Simulation summary

At the r2SCAN level, Ba2LiO3 in Immm shows a formation energy from the elements of -2.20 eV atom⁻¹. According to optB88-vdW, Lu2PdAl6 in P-3m1 (remark: doubtful: it includes the strain energy of another functional's geometry) has a formation energy from the elements of -0.53 eV atom⁻¹. At the LDA level, RuRh in P-6m2 shows a formation energy from the elements of 0.03 eV atom⁻¹. At the r2SCAN level, LaPtAu2 in I4/mmm shows a formation energy from the elements of -0.71 eV atom⁻¹.